tetragonal Li$_{2}$MgGeTe$_{4}$ [I$\bar{4}$, No. 82] was studied in r²SCAN, where its lattice constant a equals 6.463 Å and its lattice constant c equals 12.07 Å.
cubic Sr$_{6}$HfO$_{8}$ [Fm$\bar{3}$m, No. 225] was studied in r²SCAN, where its lattice constant a equals 10.14 Å, its density equals 5.298 g/cm³, its mean distance to the nearest neighbour equals 2.341 Å and its mean distance from Sr to its 6 nearest neighbours equals 2.558 Å.
S substituting for Te in V2Te [P4/nmm] (1 in 8) was studied in r2SCAN+D3(BJ), where its lattice constant a equals 3.187 Å, its lattice constant c equals 10.39 Å, its mean distance from the doped site to its 9 nearest neighbours equals 2.768 Å and its change in volume per atom equals -1.316 %.
Within PBEsol, monoclinic SrWO$_{4}$ [P2/c, No. 13] is found to have a lattice constant a of 5.385 Å, a lattice constant b of 5.773 Å, a lattice constant c of 5.328 Å, a density of 6.754 g/cm³, a mean distance to the nearest neighbour of 1.941 Å and a β of the conventional cell of 95.26 °. When SrWO4 (tetragonal, I41/a) is measured, the density is 6.372 g/cm³ (X-ray).